We ran GGA-PBEsol on Al2CuAgO4 [P-6m2, hexagonal] and found that its mean electron effective mass is 0.70 m_e.
When BiNb2K3O9 [P-3m1, trigonal] is calculated with r²SCAN, the mean electron effective mass is 0.36 m_e.